formula  case  theory  remark  net areal density of Pt atoms added per cycle at 100 °C [atoms/nm²]  net areal density of Si atoms added per cycle at 100 °C [atoms/nm²]
PtCl2(CO)2–purge–SiH4–purge–H2–purge sequence for thermal ALD of PtSi on the Si-terminated PtSi(011) substrate (lattice constants b < a < c)  doses: 10 Pa for 2 s then 100 Pa for 10 s then 100 Pa for 10 s, with 5 s purges  a mean-field microkinetic model on rev-vdW-DF2 (worse than guessing on published processes)  this model missed its lab check; growth from the precursor alone may be false; the model has no sink for the precursor's carbon, so any that stays limits growth; some by-products' volatility is assumed; saturation is unsure, as dense layers rebuild the surface; no growth of PtSi, with solid C favoured; that may be false, as this functional puts deposition too far uphill; not yet steady  0.00  0.00